Computed values

## GaEt3 adsorbed on bare GaAs(110), non-dissociative adsorption, θ = 0.74 nm⁻²
r²SCAN+rVV10 results
remark: at best metastable, as a reacted form is lower in r2SCAN+rVV10
Bader charge on the adsorbate (net, positive for electron loss): -0.09 e
vacuum level shift upon adsorption: -0.22 eV

## beta-Ga2O3 in C2/m, N on O's site next to interstitial Ga, charge +1, spin 1/2, on the O site with 3 Ga at a mean 1.87 Å, about Cs symmetry, nucleus: Ga with 4 O at 1.85 to 2.14 Å and 1 Ga at 2.52 Å, part of the defect, 2.52 Å from the atom with the most spin
DD-PBE0 on HSE06 geometries results
remark: this charge is never the stable one; the isotropic part lacks core polarization
gallium-69 contact hyperfine constant: 1185 MHz
dipolar hyperfine coupling T(⁶⁹Ga) (A∥ = A_iso + 2T): 56.4 MHz

## an extra Be atom in hydrogenated amorphous silicon nitride (SiN:H) with 20% H, charge +1, Fermi level at mid-gap, mean over cells' lowest sites
PBEsol on r²SCAN geometries results
remark: not checked against measurements; the glass is a bond-switching model; an electronic state is unsure; the glass settled further in some cells; the guest binds to a flaw of the glass in some cells
formation energy in the Be-rich limit (bulk Be reference): 0.27 eV
solution energy referenced to the isolated Be atom: -3.71 eV

## Hf (hafnium) in #194, diffusion of interstitial nickel
optB86b-vdW on r²SCAN geometries results
remark: not checked against measurements; a lower path may be missing; activation energies built on it missed their lab check
Em along [001]: 0.38 eV
upper bound on the 3D migration barrier: 0.40 eV

## amorphous In-Ga-Zn oxide (In:Ga:Zn = 3:1:1), Zn atom (with a share of the trapped electrons; neighbours O at 2.07, 2.18, 2.26 and 2.38 Å; nearest metal In at 2.68 Å; 5.28 Å from the defect) at interstitial H (charge -1; as a hydroxyl; nearest metals In at 2.3 Å, Zn at 2.3 Å, Zn at 2.6 Å, In at 2.7 Å and In at 2.8 Å)
r2SCAN results
remark: a learned potential made the glass; it may ionize in a larger cell; metals trap two of the electrons, and in HSE06 such forms are almost never as stable as charge +1
additional s electron count in the atom's sphere compared with its defect-free value: 0.08

## C dangling bond (backed by three Si, a C adatom over a second-layer C) near the interface of SiO2 on the polar faces of 4H-SiC (model 2), 0.5 Å into the amorphous SiO2 from interface 1, the Si face, (0001), of 4H-SiC against SiO2, total charge 0, reaction: C• + H2 → C-H + H
HISS + transition-state theory with a kT/h prefactor results
remark: one path at one site in one model; the released atom ends up bonded, not free; the same calculation in HSE06 missed its lab check
log₁₀ of the forward reaction rate (s⁻¹) including zero-point energy at 125 °C: 10.2
log₁₀ of the forward reaction rate (s⁻¹) including zero-point energy at 400 °C: 11.5
log10 of the backward rate constant in s⁻¹, including ZPE correction, at 125 °C: -26.1
log10 of the backward rate constant in s⁻¹, including ZPE correction, at 400 °C: -9.9

## interfacial N dangling bond backed by three Ga, with F added, in Al₂O₃/GaN(0001), distance from interface 2 1.3 Å, within GaN, (0001̄) N-face in contact with Al₂O₃
HSE06 results
remark: one site in one model; the passivant doesn't stay bonded at the defect; the defect moves or rebonds away from this site; its depth differs with its charge
shortest bond length of the F atom, to Al, charge state -2: 1.817 angstrom
net atomic charge on the F atom from IAO population analysis, charge state -2: -0.53 e

## single Ir dopant replacing a host atom 3.0 Å under the Mo(100) surface
rev-vdW-DF2 results
remark: this method missed its lab check on pure metals
energy to replace one molybdenum atom with iridium using the elemental solids as reservoirs: 0.36 eV
segregation energy relative to the equivalent site 4.6 Å below the surface (negative if this site is favored): 0.30 eV

## clean Al(111) surface, band of the rock of CH3 bonded to N (mixed with the umbrella of CH3 bonded to Si; the highest in wavenumber of 3 such; one mode per cell) at the reacting site after the step SiMe3* → SiMe2* + Me* (earlier: SiMe3(NMe2) dissociates at its bond to NMe2), cell covering 1.1 square nanometres
r²SCAN+rVV10 results
remark: the product may have lower forms
participation of the named motion in the band: 63 %

## ZrO₂ in the antipolar Pbca structure, dual-substituted on the cation sublattice with 3.12% Ga and 3.12% V, unstressed, disorder represented by a single Zr₃₀GaVO₆₄ quasirandom cell
r²SCAN+rVV10 results
remark: not checked against measurements
calculated VBM–CBM gap (counting any defect levels): 2.07 eV

## α-aluminum oxide in #167, cobalt at an interstitial site, charge +2, spin 3/2, about Ci symmetry, nucleus: Al with 6 O at 1.83 to 2.03 Å, 3.69 Å from the atom with the most spin, mean of 2 alike
PBEsol on HSE06 geometries results
e²qQ/h of ²⁷Al: 2.56 MHz
Voronoi spin population of the atom: 0.004 electrons

## hydroxylated anatase TiO₂(001) surface (4.7 terminal OH/nm²), C atom (bonded to 3 H and S) of intact adsorbed MeSH, coverage = 0.78/nm2
r²SCAN ΔSCF on r²SCAN+rVV10 geometries results
remark: its lab check passed, but had no case like this; the real surface's full reconstruction is left out
EB(C 1s) (adsorbate-free surface E_vac = 0, calibrated to one experimental line): 290.82 eV

## shorted PbZr₀.₅Ti₀.₅O₃-based FeCAP (P4mm phase, (001) orientation) with V(001) electrodes, 16 cation planes thick, ending in (Zr,Ti)O2 below and PbO above, ordered alloy, bcc V strained to fit the film, single domain, polarized away from the top interface
PBEsol on r²SCAN+rVV10 geometries results
remark: not checked against measurements; the electrode is strained by up to 5.3%; an interface reacted; carriers spilled into the film in r2SCAN+rVV10, so barriers and fields reflect a pinned band edge, not the interface
internal electric field along the film normal (positive along the polarization): -4.3 MV/cm

## hydroxylated monoclinic HfO2(-111), with 2.3 terminal OH, 2.3 bridging OH and 2.3 H2O per nm², C atom (in C6H19HfN3; bonded to 3 H and N; C-N 1.47 Å; one of 2 alike) of reacted Hf(NMe2)4 (split into C6H19HfN3 (with H from the slab, on Hf and O) and C2H7N (with H from the slab, with no bond to the surface)), coverage 0.76 per nm²
HSE06 ΔSCF on r²SCAN+rVV10 geometries results
remark: not checked against measurements; other products may be lower
C 1s CLS referenced to C bonded to 3 H and N in free Hf(NMe2)4, average of 8 like atoms: 0.39 eV

## gas-phase ion-pair formation e⁻ + GeCl3(hfac) → GeCl3⁺ + hfac⁻ + e⁻, hfac: hexafluoroacetylacetonato
r²SCAN-D4//ωB97X-D3(BJ) results
remark: not checked against measurements
0 K thermochemical threshold energy: 7.30 eV

## wurtzite GaN in P63mc, Mn on Ga's site next to interstitial F, charge +2, spin 1/2, about Cs symmetry, nucleus: Ga with 4 N at 1.93 to 1.99 Å, 3.19 Å from the atom with the most spin, mean of 2 alike
r²SCAN on HSE06 geometries results
remark: may be spin-contaminated
Voronoi spin population of the atom: 0.009 electrons

## the gas-phase ion-pair formation e⁻ + SbCl2(NEtMe) → SbCl(NEtMe)⁺ + Cl⁻ + e⁻
CCSD(T)//ωB97X-D3(BJ) results
remark: not checked against measurements
0 K thermochemical threshold energy: 6.61 eV

## (Zn, Hf)-codoped Al₀.₆₇Sc₀.₃₃N in the rocksalt structure (2.08% and 2.08% of cation sites, respectively), unstressed, disorder represented by a single Al₃₀Sc₁₆HfZnN₄₈ quasirandom cell
LDA results
remark: the same calculation in r2SCAN+rVV10 missed its lab check
energy referenced to the wurtzite polymorph: 11.4 meV per formula unit

## gas-phase dissociative electron attachment e⁻ + MnCp(CO)(NH3) → Mn(CO)(NH3)⁻ + Cp
ωB97M-V//ωB97X-D3(BJ) results
remark: not checked against measurements; a ground state's spin is unsure; spin-contaminated
0 K thermochemical threshold energy: 3.07 eV

## (0001) face of beta-Si₃N₄ bearing 6.0 fluorine atoms and 6.0 NH per square nanometer, reaction Si* + F* + HBr(g) → SiBr* + HF(g) at a top Si atom (originally bonded to 3 N and 1 F), simulation cell with a 1.50 nm² cross-section parallel to the surface
RPBE//r²SCAN+rVV10 results
remark: not checked against measurements
ΔE of ligand uptake: 0.79 eV

## bixbyite indium(III) oxide in #206, complex of a magnesium dopant on an indium site and a titanium dopant on an indium site, charge +1, spin 1/2, on the In site with 6 O at a mean 2.18 Å and the In site with 6 O at a mean 2.19 Å, about C1 symmetry, nucleus: In with 5 O at 2.10 to 2.20 Å, 2.63 Å from the atom with the most spin
DD-PBE0 on HSE06 geometries results
remark: a lower, rearranged state exists
quadrupolar coupling constant CQ of ¹¹⁵In: 170 MHz
Voronoi spin population of the atom: -0.001 electrons

## interstitial Al in amorphous La₂Hf₂O₇, defect charge +1, ensemble average over cells
r2SCAN results
remark: a learned potential made the glass; charge or spin leaves the guest in some cells
Bader charge on the aluminum (Al) atom before migration: 2.00 e
M_tot (initial state of migration): 0.0 μB
closest-atom distance from Al at the starting site for migration: 1.75 angstrom
E_strain(IS) of the amorphous host, migration: 6.09 eV

## bare Ir(111), band of the C-H stretch of CH3 bonded to N (the 3rd highest in wavenumber of 3 such; one mode per cell) at the reacting site before the step NMe2* + H* → HNMe2 (earlier: HNMe2 dissociates at a bond to H), 1.0 nm² cell
rev-vdW-DF2 results
remark: not checked against measurements
IR band intensity per simulation cell (electric field along the surface normal): 2.8 km/mol

## bare wurtzite ZnO(101̄0), ordered monolayer of the thiol C11H24S (R-SH → RS* + H*, R = undecyl, H* on a surface anion)
optB88-vdW on rev-vdW-DF2 geometries results
remark: this kind of calculation missed its lab check
most stable coverage by energy per molecule (among 2.98, 3.98 and 4.47): 2.98 molecules/nm²

## insertion reaction NbCl₅ + SiHCl → Nb(SiHCl₂)Cl₄ in the gas phase
collision theory for hard spheres 5 Å across results
remark: not checked against measurements; no saddle was found, and the real rate may be far lower; may be far slower at low pressure
base-10 logarithm of an upper limit to the limiting high-pressure rate constant k∞ in cm³ molecule⁻¹ s⁻¹ at 100 °C: -9.5
base-10 logarithm of an upper limit to the limiting high-pressure rate constant k∞ in cm³ molecule⁻¹ s⁻¹ at 200 °C: -9.5
base-10 logarithm of an upper limit to the limiting high-pressure rate constant k∞ in cm³ molecule⁻¹ s⁻¹ at 300 °C: -9.4
base-10 logarithm of an upper limit to the limiting high-pressure rate constant k∞ in cm³ molecule⁻¹ s⁻¹ at 400 °C: -9.4

## bare (110) facet of GaSb, etch step (*Sb)2(*SbCl)GaCl → the surface without it + GaCl(g) (GaCl leaving; once the site has reacted with 1 Cl2), simulation cell with a 1.58 nm² cross-section parallel to the surface
HSE06-D3(BJ)//r²SCAN+rVV10 results
remark: not checked against measurements
ΔE_rxn including desorption of the products: 2.24 eV
E_des of the gaseous product: 1.17 eV

## Rh in Fm-3m, cleavage through a sheet of Au on Rh sites in the (111) plane, 4.0 Au per nm² or 1 per 4 primitive cells of the plane, neutral cell, cut between atomic planes 2.19 Å apart, with Au in the crystal before cleaving
r2SCAN results
remark: r2SCAN probably overstates the clean faces' magnetism
net Bader charge of gold: -0.24 e
minimum Au-Rh distance: 2.687 angstrom
out-of-plane expansion at the sheet: 0.10 angstrom

## reaction TiI4* → TiI3* + I* on Al-terminated γ-TiAl(110) precovered with 8.8 CH3 per nm², 1.37 nm² of surface per periodic cell
harmonic transition-state theory on r²SCAN+rVV10//rev-vdW-DF2 results
remark: the same calculation in rev-vdW-DF2 missed its lab check on clean surfaces' barriers; the layer has a lower arrangement that the search missed; the surface itself rearranges; the energy of spin polarization is rev-vdW-DF2's; counts from the reactant's rearranged layer; the search may have missed a lower arrangement of the layer; may include a further rebuilding of the surface; the layer is metastable; any barrier to entering the layer is left out; the slab's lower magnetic state isn't used; may be too fast, as any rise to the separated fragments isn't counted; DFT didn't follow the whole path
log10(reaction probability per collision from the gas) at 300 °C, site blocking by the layer ignored: -2.9

## TiAl₃ (titanium trialuminide) in #139, D022 structure, shear on the (010) plane in the [100] direction, remaining stresses relaxed to zero
RPBE results
remark: the same calculation in r2SCAN missed its lab check
theoretical shear strength at the first true-stress peak: 18.4 GPa

## lanthanum-doped In₂O₃ (Ia-3) containing 4.8×10²⁰ cm⁻³ of substitutional La_In (1.56% of that sublattice), ordered neutral dopants, site CN = 6 (O neighbors), undoped-host lattice (r2SCAN), site sym. 2, w/o SOC
LAK on r²SCAN geometries results
remark: not checked against measurements; another form is close in energy, and other methods may prefer it
doping-induced valence band edge shift (aligned at the host cores): -0.009 eV
remaining spectral weight at the top of the valence band: 98 %
La contribution to the valence band maximum: 1.3 %
host-core-aligned shift of the conduction band minimum (CBM) with doping: 0.057 eV
spectral weight retained by the conduction band edge: 97 %
La-projected weight of the conduction-band edge: 0.1 %

## otherwise bare InP(110), reaction H2(g) + Cl* → H* + HCl(g) (exchange with a surface group; the molecule's H atom bonds to the surface group's Cl atom, and the rest of the molecule stays on the surface) at a surface In atom, H on an adjacent P, 1.47 nm² surface cell
rev-vdW-DF2//r²SCAN+rVV10 results
remark: not checked against measurements
reaction energy from separated reactants to separated products: 1.19 eV

## Ru (ruthenium metal) in #194, Cu_Ru + O_i defect complex, 96-atom host supercell
r2SCAN results
remark: not checked against measurements; the interaction reaches far, so further shells and periodic images may matter; only an order of magnitude, with no vibrational entropy
base-10 logarithm of the mass-action constant for pair formation at 100 °C (dilute solution, concentrations per host atom): 7.1
base-10 logarithm of the mass-action constant for pair formation at 400 °C (dilute solution, concentrations per host atom): 3.9